First-principles data

[r²SCAN+rVV10] (11-20) surface of hexagonal (P-3m1) La2O3, Δμ(H2O) = -1.0 eV vs. the isolated molecule at 0 K, lowest surface-energy termination found (remark: not checked against measurements): adsorbed water coverage = 4.8 H2O per nm²